Calculations on tetragonal Mo2B in I4/mcm with DFT-LDA yield a calculated band-gap energy of 0.00 eV. As measured, Mo2B (I4/mcm) has a band gap of 0 eV (a metal, no gap). Calculations on GaAl3B2N6 in P3m1 (at 12 GPa) with HSE06@PBE yield a calculated band-gap energy of 5.18 eV.